Simulation summary

non-crystalline SiOₓ of composition x = 1.75 (Si₄₀O₇₀ cell), one HF molecule, at one cell's bottleneck, in a ring of 7 Si and 5 O atoms, centred 2 Å from the nearest atom of the undisturbed glass, closest contact H to O 1.42 Å, at the transition state / r2SCAN+rVV10 (remark: the glass is a bond-switching model) / net Bader charge on the molecule -0.07 e / guest molecule bond length 0.977 angstrom / largest shift in position of a host atom 0.33 angstrom / distortion energy of the glass matrix 0.41 eV
Na₂Si₂O₅ (amorphous), one triplet O2 molecule, at one cell's bottleneck, in a ring of 2 Na, 5 Si and 7 O atoms, centred 2.02 Å from the nearest atom of the undisturbed glass, closest contact O to O 2.37 Å, at the transition state / r2SCAN+rVV10 (remark: a learned potential made the glass; bonds of the glass change; the search can miss sites where the gas takes an electron or reacts; a lower path may be missing) / net Bader charge on the molecule -0.17 e / retained fraction of the free molecule's spin moment, m/m_free 0.93 / guest molecule bond length 1.239 angstrom / largest shift in position of a host atom 0.59 angstrom / distortion energy of the glass matrix 0.60 eV
GeSe (amorphous), one H2O molecule, single-cell bottleneck, center-to-nearest-atom distance 1.98 Å in the pristine glass, closest approach 2.06 Å between H and Se, evaluated at the transition state / r2SCAN+rVV10 (remark: a learned potential made the glass; a lower path may be missing) / net Bader charge on the molecule -0.07 e / longest molecular bond length 0.990 angstrom / largest shift in position of a host atom 1.06 angstrom / distortion energy of the glass matrix 0.74 eV
amorphous TiSi2O6, one H2O molecule, at one cell's bottleneck, in a ring of 4 Ti, 6 Si and 10 O atoms, centred 2.05 Å from the nearest atom of the undisturbed glass, closest contact H to O 1.82 Å, at the transition state / r2SCAN+rVV10 (remark: a learned potential made the glass; a lower path may be missing) / net Bader charge on the molecule -0.01 e / longest molecular bond length 0.979 angstrom / largest shift in position of a host atom 0.59 angstrom / distortion energy of the glass matrix 0.78 eV
low-density non-crystalline SiO₂, one NO molecule, at rest in the lowest-energy site of one cell, centered 3.11 Å from the nearest atom of the pristine glass, shortest contact N–O 2.94 Å / r2SCAN+rVV10 (remark: the glass is a bond-switching model; the search can miss sites where the gas takes an electron or reacts) / net Bader charge on the molecule 0.00 e / retained fraction of the free molecule's spin moment, m/m_free 0.99 / guest molecule bond length 1.164 angstrom / largest shift in position of a host atom 0.06 angstrom / distortion energy of the glass matrix 0.00 eV
ZrSiO₄ (amorphous), one N2 molecule, single-cell bottleneck, center-to-nearest-atom distance 1.91 Å in the pristine glass, closest approach 2.21 Å between N and O, evaluated at the transition state / r2SCAN+rVV10 (remark: a learned potential made the glass; bonds of the glass change; what the saddle joins is unconfirmed; the barrier is only a lower bound for its path) / net Bader charge on the molecule -0.17 e / guest molecule bond length 1.118 angstrom / largest shift in position of a host atom 1.99 angstrom / distortion energy of the glass matrix 1.19 eV / locked-in strain energy following removal of the guest species 0.18 eV
TiO₂ (amorphous), one N2 molecule, at one cell's bottleneck, in a ring of 7 Ti and 7 O atoms, centred 0.75 Å from the nearest atom of the undisturbed glass, closest contact N to O 2.07 Å, at the transition state / r2SCAN+rVV10 (remark: a learned potential made the glass; bonds of the glass change; a lower path may be missing) / net Bader charge on the molecule -0.12 e / guest molecule bond length 1.125 angstrom / largest shift in position of a host atom 1.67 angstrom / distortion energy of the glass matrix 2.33 eV / locked-in strain energy following removal of the guest species 0.36 eV
amorphous Al3O3N, one triplet O2 molecule, at one cell's bottleneck, in a ring of 5 Al and 5 O atoms, centred 1.22 Å from the nearest atom of the undisturbed glass, closest contact O to O 1.98 Å, at the transition state / r2SCAN+rVV10 (remark: a learned potential made the glass; bonds of the glass change; the search can miss sites where the gas takes an electron or reacts; for the intact gas, which may also react with the glass; the gas is partly an ion, which semilocal DFT favours; some of the gas's spin passes to the glass; a lower path may be missing) / net Bader charge on the molecule -0.75 e / retained fraction of the free molecule's spin moment, m/m_free 0.65 / guest molecule bond length 1.323 angstrom / largest shift in position of a host atom 1.01 angstrom / distortion energy of the glass matrix 3.07 eV
amorphous MgAl2O4, one N2 molecule, at one cell's lowest site, centred 2.28 Å from the nearest atom of the undisturbed glass, closest contact N to Mg 2.10 Å, at rest / r2SCAN+rVV10 (remark: a learned potential made the glass; bonds of the glass change) / net Bader charge on the molecule -0.11 e / guest molecule bond length 1.111 angstrom / largest shift in position of a host atom 0.43 angstrom / distortion energy of the glass matrix 0.37 eV
amorphous GeS2, one NH3 molecule, at one cell's lowest site, centred 2.55 Å from the nearest atom of the undisturbed glass, closest contact N to Ge 2.00 Å, at rest / r2SCAN+rVV10 (remark: a learned potential made the glass) / net Bader charge on the molecule 0.16 e / longest molecular bond length 1.041 angstrom / largest shift in position of a host atom 0.49 angstrom / distortion energy of the glass matrix 0.46 eV
amorphous GeSe2, one CO molecule, at one cell's lowest site, centred 3.63 Å from the nearest atom of the undisturbed glass, closest contact C to Se 3.45 Å, at rest / r2SCAN+rVV10 (remark: a learned potential made the glass) / net Bader charge on the molecule -0.05 e / guest molecule bond length 1.138 angstrom / largest shift in position of a host atom 0.12 angstrom / distortion energy of the glass matrix 0.01 eV
Y₂Si₂O₇ (amorphous), one H2O molecule, at rest in the lowest-energy site of one cell, centered 2.49 Å from the nearest atom of the pristine glass, shortest contact H–O 1.58 Å / r2SCAN+rVV10 (remark: a learned potential made the glass; for the intact gas, which may also react with the glass) / net Bader charge on the molecule 0.00 e / longest molecular bond length 1.005 angstrom / largest shift in position of a host atom 0.14 angstrom / distortion energy of the glass matrix 0.32 eV
Hf₂Si₂O₅N₂ (amorphous), one H2 molecule, at rest in the lowest-energy site of one cell, centered 2.58 Å from the nearest atom of the pristine glass, shortest contact H–O 2.39 Å / r2SCAN+rVV10 (remark: a learned potential made the glass) / net Bader charge on the molecule 0.00 e / guest molecule bond length 0.745 angstrom / largest shift in position of a host atom 0.11 angstrom / distortion energy of the glass matrix 0.02 eV
Si-rich hydrogenated amorphous silicon nitride (a-SiN:H, 13 at.% H, Si₅₂N₅₆H₁₆ supercell), one triplet O2 molecule, at rest in the lowest-energy site of one cell, centered 2.16 Å from the nearest atom of the pristine glass, shortest contact O–H 2.08 Å / r2SCAN+rVV10 (remark: the glass is a bond-switching model; the search can miss sites where the gas takes an electron or reacts) / net Bader charge on the molecule -0.11 e / retained fraction of the free molecule's spin moment, m/m_free 0.95 / guest molecule bond length 1.231 angstrom / largest shift in position of a host atom 0.12 angstrom / distortion energy of the glass matrix 0.03 eV
WO₃ (amorphous), one H2 molecule, at rest in the lowest-energy site of one cell, centered 2.89 Å from the nearest atom of the pristine glass, shortest contact H–O 2.65 Å / r2SCAN+rVV10 (remark: a learned potential made the glass; its cells are open ones, with large voids) / net Bader charge on the molecule 0.01 e / guest molecule bond length 0.747 angstrom / largest shift in position of a host atom 0.05 angstrom / distortion energy of the glass matrix 0.01 eV
Y₂O₃ (amorphous), one triplet O2 molecule, most stable site in a single supercell, center 1.74 Å from the nearest unperturbed host atom, shortest guest–host distance d(O–O) = 2.43 Å, static / r2SCAN+rVV10 (remark: a learned potential made the glass; bonds of the glass change; the search can miss sites where the gas takes an electron or reacts; the gas is partly an ion, which semilocal DFT favours) / net Bader charge on the molecule -0.40 e / retained fraction of the free molecule's spin moment, m/m_free 0.81 / guest molecule bond length 1.262 angstrom / largest shift in position of a host atom 1.19 angstrom / distortion energy of the glass matrix 0.38 eV / locked-in strain energy following removal of the guest species 0.05 eV
amorphous InGaZnO4, one N2 molecule, at one cell's lowest site, centred 2.12 Å from the nearest atom of the undisturbed glass, closest contact N to Zn 2.06 Å, at rest / r2SCAN+rVV10 (remark: a learned potential made the glass; bonds of the glass change) / net Bader charge on the molecule -0.12 e / guest molecule bond length 1.115 angstrom / largest shift in position of a host atom 0.91 angstrom / distortion energy of the glass matrix 0.51 eV
Si₃₀B₈O₇₂ model of borosilicate glass with four B for every 15 Si, one triplet O2 molecule, at one cell's bottleneck, in a ring of 8 Si, 2 B and 10 O atoms, centred 1.85 Å from the nearest atom of the undisturbed glass, closest contact O to O 2.44 Å, at the transition state / r2SCAN+rVV10 (remark: the glass is a bond-switching model; the search can miss sites where the gas takes an electron or reacts) / net Bader charge on the molecule -0.04 e / retained fraction of the free molecule's spin moment, m/m_free 0.98 / guest molecule bond length 1.225 angstrom / largest shift in position of a host atom 0.63 angstrom / distortion energy of the glass matrix 0.45 eV
As₂Se₃ (amorphous), one H2 molecule, single-cell bottleneck, center-to-nearest-atom distance 2.31 Å in the pristine glass, closest approach 2.45 Å between H and Se, evaluated at the transition state / r2SCAN+rVV10 (remark: a learned potential made the glass; a lower path may be missing) / net Bader charge on the molecule -0.04 e / guest molecule bond length 0.749 angstrom / largest shift in position of a host atom 0.45 angstrom / distortion energy of the glass matrix 0.19 eV
CaMgSi₂O₆ (amorphous), one N2 molecule, at one cell's bottleneck, in a ring of 2 Mg, 4 Si and 6 O atoms, centred 1.74 Å from the nearest atom of the undisturbed glass, closest contact N to Mg 2.38 Å, at the transition state / r2SCAN+rVV10 (remark: a learned potential made the glass; bonds of the glass change) / net Bader charge on the molecule -0.13 e / guest molecule bond length 1.115 angstrom / largest shift in position of a host atom 0.96 angstrom / distortion energy of the glass matrix 0.76 eV